First-principles data

HSE06 run on CsCl2F (space group P4/mmm, no. 123) finished: theoretical band gap = 4.1 eV
r²SCAN run on Rb2NaNpF6 (space group P-1, no. 2) finished: theoretical band gap = 1.4 eV
r²SCAN run on La2Zn5Al (space group Cmcm, no. 63) finished: theoretical band gap = 0.0 eV
HSE06 run on Ba3Y2F12 (space group P4/mbm, no. 127) finished: theoretical band gap = 9.4 eV